First-principles data

* Mg2TaN3 (space group C2/m): B3LYP formation enthalpy -1.25 eV/atom
* triclinic nickel tin oxide (Ni2SnO5) (space group P-1): r2SCAN+U+rVV10 formation enthalpy -1.28 eV/atom
* tetragonal intermetallic TiRh4Al3 (space group P4/mmm): the RPA on formation and cohesion (on r2SCAN's orbitals) cohesive energy E_coh from ACFDT-RPA 5.65 eV/atom
* monoclinic copper mercury chloride (CuHgCl4) (space group P21/c): r2SCAN+rVV10 ρ_calc 5.13 g/cc, energy above the convex hull of competing phases 81 meV per atom, atomisation energy per atom 2.41 eV/atom
* hexagonal molybdenum beryllium boride (MoBeB) (space group P63/mmc): r2SCAN meta-GGA compression modulus 263 GPa
* ScNb3Fe8 (space group R3m): r2SCAN meta-GGA formation enthalpy -0.06 eV/atom
* PtC (space group P3): r2SCAN+rVV10 formation enthalpy 0.07 eV/atom
* tetragonal Be4As2S (space group P-4m2): r2SCAN+rVV10 volume 14.6 A^3/atom